Calculated properties

Compound; Symmetry; System; Functional; Result
SbAt₃; R-3, #148; two-dimensional crystal, 2 monolayers; optB88-vdW; CBM effective mass 0.26 m0
Ti₂Zr₂MoC₅; R3m, #160; -; BEEF-vdW; electronic DOS in a window of about ±0.4 eV centered on the Fermi energy 0.275 states/eV per atom